PET-OMat-S (machine-learned potential) run on tetragonal Al5Ni (P4/mmm) finished: C44 = 15.81 GPa, Poisson's ratio (Voigt–Reuss–Hill average) = 0.375, speed of sound (longitudinal, polycrystalline) = 5.879 km/s, polycrystalline transverse sound velocity = 2.631 km/s, ΘD (elastic) = 358.9 K